Calculated properties

| compound | system | functional | remark | result |
|---|---|---|---|---|
| amorphous SiO2 with 1.4 free OH per nm² | one impact of a neutral 25 eV Kr atom, incident along the normal, on a line that passes 0.34 Å from O 0.6 Å below the top and 1.46 Å from Si 1.2 Å below the top, slab at 0 K, depths below the host's highest atom, negative above it | r2SCAN molecular dynamics | the total energy wasn't well conserved; one trajectory, not a mean; a learned potential made the glass | slab KE at t = 1.3 fs 0.00 eV; slab KE at t = 10.3 fs 0.01 eV; slab KE at t = 19.3 fs 0.18 eV; slab KE at t = 28.3 fs 3.42 eV; slab KE at t = 29.8 fs 4.49 eV; slab KE at t = 43.2 fs 7.33 eV |
| bare amorphous InGaZnO4 | one impact of a neutral 5 eV Cl atom, incident along the normal, aimed at a point 0.1 Å from the highest In atom, on a line that passes 1.69 Å from O at the top and 0.10 Å from In 1.2 Å below the top, slab at 0 K, depths below the host's highest atom, negative above it | r2SCAN molecular dynamics | one trajectory, not a mean; a learned potential made the glass | slab KE at t = 1.3 fs 0.00 eV; slab KE at t = 13.1 fs 0.01 eV; slab KE at t = 24.6 fs 0.02 eV; slab KE at t = 36.4 fs 0.21 eV; slab KE at t = 47.5 fs 1.37 eV; slab KE at t = 64.3 fs 2.84 eV |
| Cl/Si(100) at a coverage of 13.5 atoms/nm² (starting from the clean p(2×2) buckled-dimer surface) | one impact of a neutral 25 eV Ar atom, incident at 90° to the surface plane, undeflected path 1.76 Å from Cl and 1.50 Å from Si, respectively 2.7 and 7.7 Å beneath the highest host atom, depth positive below that atom, target temperature 0 K | r2SCAN molecular dynamics | one trajectory, not a mean | slab KE at t = 38.3 fs 1.46 eV; slab KE at t = 44.9 fs 1.98 eV; slab KE at t = 108.5 fs 6.14 eV; slab KE at t = 257.7 fs 9.16 eV; slab KE at t = 452.7 fs 6.46 eV; slab KE at t = 725.7 fs 4.59 eV |
| fluorinated (-111) surface of monoclinic HfO2, carrying 18.3 F per nm², after 4.6 exchanges per nm², each of an O for 2 F | one impact of a neutral 50 eV Ar atom, incident at 90° to the surface plane, undeflected path 0.85 Å from F and 1.61 Å from Hf, respectively 2.1 and 2.9 Å beneath the highest host atom, depth positive below that atom, target temperature 0 K | r2SCAN molecular dynamics | one trajectory, not a mean | slab KE at t = 0.8 fs 0.00 eV; slab KE at t = 5 fs 0.00 eV; slab KE at t = 9.2 fs 0.00 eV; slab KE at t = 13.4 fs 0.00 eV; slab KE at t = 17.6 fs 0.02 eV; slab KE at t = 21.9 fs 0.57 eV |
| Mo(110), with half a layer of O in threefold hollows (2×1) | one impact of a neutral 25 eV Ar atom, incident along the normal, aimed at a point 0.1 Å from the middle of the widest gap between the top atoms, on a line that passes 1.57 Å from Mo 0.1 Å below the top and 1.60 Å from Mo 0.1 Å below the top, slab at 0 K, depths below the host's highest atom, negative above it | r2SCAN molecular dynamics | one trajectory, not a mean | slab KE at t = 1.2 fs 0.00 eV; slab KE at t = 7.1 fs 0.00 eV; slab KE at t = 13 fs 0.00 eV; slab KE at t = 19.1 fs 0.01 eV; slab KE at t = 25.4 fs 0.15 eV; slab KE at t = 31.5 fs 1.34 eV |
| GaN(0001) with 75% of a monolayer of Cl, counted per top Ga atom | one impact of a neutral 5 eV H atom, incident normal to the surface, aimed at a point 0.1 Å from the highest Ga atom, on a line 1.78 Å from Cl 1.8 Å above the top and 1.85 Å from Cl 1.8 Å above the top, slab at 0 K, depths below the host's highest atom, with negative values above it | r2SCAN molecular dynamics | one trajectory, not a mean | slab KE at t = 68.7 fs 0.12 eV |
| rearranged form of bare β-Si3N4(0001) | one impact of a neutral 25 eV C atom, incident along the normal, on a line that passes 1.78 Å from N 0.8 Å below the top and 0.46 Å from Si 1.9 Å below the top, slab at 0 K, depths below the host's highest atom, negative above it | r2SCAN molecular dynamics | one trajectory, not a mean | slab KE at t = 0.4 fs 0.00 eV; slab KE at t = 3.6 fs 0.00 eV; slab KE at t = 6.7 fs 0.02 eV; slab KE at t = 9.8 fs 0.09 eV; slab KE at t = 13.4 fs 1.87 eV; slab KE at t = 14.5 fs 5.62 eV |
| rearranged amorphous Al2O3 with F | one impact of a neutral 50 eV Ar atom, normal incidence, aimed 0.1 Å from the highest atom (F), path passing 0.07 Å from F 1.3 Å above the top and 0.98 Å from Al at the top, slab at 0 K, depth below the host's highest atom (negative above) | r2SCAN molecular dynamics | one trajectory, not a mean; a learned potential made the glass | slab KE at t = 0.8 fs 0.00 eV; slab KE at t = 5 fs 0.00 eV; slab KE at t = 9.2 fs 0.05 eV; slab KE at t = 14.3 fs 4.05 eV; slab KE at t = 16.2 fs 9.73 eV; slab KE at t = 22.5 fs 37.17 eV |
| adsorbate-free W(110) | one impact of a neutral 50 eV Ar atom, 75° off normal, 0 K slab, initial line of flight 1.83 and 1.43 Å from two W atoms of the top layer, depth z positive into the slab from the outermost host atom | r2SCAN molecular dynamics | one trajectory, not a mean | slab KE at t = 25.9 fs 0.00 eV; slab KE at t = 30.1 fs 0.00 eV; slab KE at t = 63.9 fs 0.05 eV; slab KE at t = 78.6 fs 0.29 eV; slab KE at t = 89.9 fs 0.48 eV; slab KE at t = 119.6 fs 0.26 eV |